optB86b-vdW predicts that a 2D sheet of monoclinic ZrSnS2Se2 [Pm] (3L) (remark: doubtful) has a vacuum work function of 6.16 eV.
vdW-DF2 gives a sheet of NbWS3Se [C2/m] (2 layers) a DOS near EF (about ±0.2 eV) of 0.582 states/eV per atom.